1. a-In–Ga–Zn–O with cation ratio In:Ga:Zn = 1:2:1, O atom (bonded to 3 Ga; 3.71 Å from the defect) at interstitial H (charge -1; as a hydroxyl; nearest metals Ga at 2.4 Å, Zn at 2.5 Å, Zn at 2.5 Å, In at 2.6 Å and Ga at 2.8 Å): HSE06 on r²SCAN geometries (remark: such values missed their lab check; a learned potential made the glass; metals trap two of the electrons, and in HSE06 such forms are almost never as stable as charge +1) ¹⁷O NMR quadrupolar coupling parameter C_Q 5.39 MHz
2. MgO [Fm-3m], interstitial As, charge +3: DFT-PBEsol arsenic–oxygen distance for the 3 closest oxygen neighbors 1.81 Å, As–O bond-stretching stiffness for each of the 3 O atoms closest to As 15.9 eV/Å², shortest As–Mg interatomic distance 2.21 Å, radial force constant of the shortest As–Mg pair 16.5 eV/Å²
3. atomic H adsorbed on Ru(0001) precovered with 3.9 O per nm², 1.02 nm² cell: RPBE//rev-vdW-DF2 (remark: the same calculation in rev-vdW-DF2 missed its lab check on clean surfaces) E_f [reference species: H2(g)] -0.19 eV, change in E_ads with respect to the pristine surface (positive = less strongly bound) 0.29 eV
4. Al(C2H5)2Cp adsorbed on Al/Co-terminated CoAl(110): RPBE//rev-vdW-DF2 (remark: the same calculation in rev-vdW-DF2 missed its lab check) formation energy (against Al(C2H5)2Cp(g)) -0.88 eV, ΔEf (vs. Al(s), CH4(g), H2(g)) 8.86 eV